Calculated properties

AlMo3 in No. 223, Cl at a vacancy trap on the Al sublattice, chlorine with 11 Mo in its first coordination shell by r²SCAN → lowest of the three local vibrational mode energies of Cl (host atoms fixed) 14 meV, energy quantum of the second-highest of the three localised chlorine vibrations with the host held fixed 16 meV, energy of the highest of the three local vibrational modes of Cl in a frozen host lattice 27 meV
Ta2N in No. 162, Cl at a vacancy trap on the N sublattice, minimum-energy V_N site, Cl neighbors: 6 Ta by r²SCAN → lowest of the three local vibrational mode energies of Cl (host atoms fixed) 45 meV, energy quantum of the second-highest of the three localised chlorine vibrations with the host held fixed 45 meV, energy of the highest of the three local vibrational modes of Cl in a frozen host lattice 45 meV
RuSi in No. 221, Cl_i migration, at the top of the highest barrier on the 3D diffusion pathway, 4 Si and 2 Ru neighboring Cl by r²SCAN → lower Cl vibrational frequency ħω normal to the jump path in a rigid host lattice 45 meV, ħω of Cl (stiffer of two modes perpendicular to the path, fixed host) 72 meV